First-principles data

Calculations on WRuCuNi [Pmmm] with LDA (remark: doubtful: it includes the strain energy of another functional's geometry) yield a mixing enthalpy with respect to P4/mmm WRuNi2 and P4/mmm WRuCu2 of 5.990 meV per atom.